Calculated properties

4H-silicon carbide (P63mc, hexagonal), rhodium on the silicon site, 4H polytype, charge 0, spin 1/2, on the hexagonal site of Si, about Cs symmetry, nucleus: Si with 4 C at 1.87 to 1.89 Å, 3.12 Å from the atom with the most spin, mean of 2 alike
functional: HSE06
Voronoi atomic spin population ρ: 0.022 electrons
N_s↑ − N_s↓ in the atom's PAW sphere: 0.002 electrons
integrated p spin density inside the atomic PAW sphere: 0.003 electrons
d-orbital spin population in the atom's PAW sphere: 0.005 electrons